Calculated properties

| formula | space group | case | theory | remark | result |
|---|---|---|---|---|---|
| YCoGe | P-62m | - | r2SCAN | - | shear modulus 62 GPa; Young's modulus 152 GPa |
| magnesium cyanamide (MgCN₂) | P6₃/mmc | - | r²SCAN+rVV10 | - | shear modulus 26 GPa; Young's modulus 73 GPa |
| orthorhombic BiSbSe₃ | Pnma | - | r2SCAN | - | ε_∞ (r2SCAN) 15.12 |
| ordered Sr₀.₂Ca₀.₈O | I4/m | - | HSE06 | - | calculated E_gap 5.17 eV |
| KCaAsO4·8H2O | Amm2 | - | r²SCAN+rVV10 | - | ρ 2.09 g/cc; energy relative to competing phases -9 meV atom⁻¹; cohesion energy 3.88 eV per atom |
| Ti₃Mn₃N | Fd3̄m | - | r2SCAN | - | maximum on-site magnetic moment 2.67 Bohr magnetons; magnetization 0.14 T; magnitude of the spin polarization at the Fermi level 40 % |
| LaMn3AlN4 | P-1 | - | r2SCAN | - | cell volume per atom 12.2 A^3/atom |
| K2Nb5O9 | P4/mmm | - | r2SCAN | - | net magnetic moment μ 0.00 μ_B/atom |
| CuNOF₄ | Cc | (011) surface plane | r²SCAN+U | may be polar | surface formation energy 0.52 J/m^2 |
| ZrSi₂N₄ | Pbca | - | r2SCAN | - | ρ 4.31 g/cc; energy relative to competing phases 46 meV atom⁻¹; cohesion energy 6.29 eV per atom |
| Pt₂Ga₂Te₅ | P3m1 | - | r²SCAN+rVV10 | - | formation enthalpy -0.41 eV per atom |
| Sr₃Fe₂O₅ | Cmmm | - | UppASD on a fit to orders in HSE06 | - | Néel temperature T_N adopted in atomistic spin dynamics (ASD) 306 K; linewidth of the highest-frequency magnons at 300 K 2.5 THz |
| EuTiCr₃As₅ | P6̄m2 | - | r2SCAN | - | cell volume per atom 18.7 A^3/atom |
| TiAu6 | P21/m | - | r2SCAN | - | formation enthalpy -0.20 eV per atom |
| Co₂Ti₄N₃ | P4/mmm | - | PBEsol | - | net magnetic moment μ 0.00 μ_B/atom |
| GeN | P2₁/m | - | r2SCAN | - | cell volume per atom 13.6 A^3/atom |
| V2B2O5 | P-1 | - | r²SCAN+U | - | B_0 129 GPa |
| LiV₂O₄ | Imma | - | r²SCAN+U | - | shear modulus 67 GPa; Young's modulus 170 GPa |
| BiAl3O6 | P21/c | - | r²SCAN+rVV10 | - | cell volume per atom 10.3 A^3/atom |
| V₄SiO₉ | Pc | - | r²SCAN+U | - | cell volume per atom 11.7 A^3/atom |
| Lu₃O₄ | C2/c | - | r2SCAN | - | ρ 9.58 g/cc; energy relative to competing phases 95 meV atom⁻¹; cohesion energy 7.06 eV per atom |
| Cu3Mg3MnO8 | C2/m | - | r²SCAN+rVV10 | - | B_0 149 GPa |
| La₂SbO₅ | P1̄ | - | r²SCAN+rVV10 | - | cell volume per atom 15.6 A^3/atom |
| LiMgNiFeO₄ | I4̄m2 | - | r²SCAN+U | - | B_0 171 GPa |